Simulation summary

Q: What does transition-state theory on ωB97M-V//r2SCAN+rVV10 give for HfCl4 adsorbed on a full inhibitor layer of aniline (bound by aniline → C6H6N* + H*; 1.4 per nm²), less one molecule per cell, on amorphous SiO2 dried to 1.4 free OH per nm², with strained Si atoms exposed (lateral cell area 1.45 nm², under 10 Pa of gas) (remark: not checked against measurements; one patch of a glass that a learned potential made; the slab has a lower form; with estimated vibrations)?
A: The log10 of the equilibrium fractional coverage by the intact molecule at 250 °C, ignoring reactions is -0.3.